Simulation summary

Formula & Space group & System & Method & Average volume per atom [Å³ per atom] \\
\hline
FeZr$_{4}$P & P4/mcc & spin-paired calculation & DFT-r2SCAN & 18.8 \\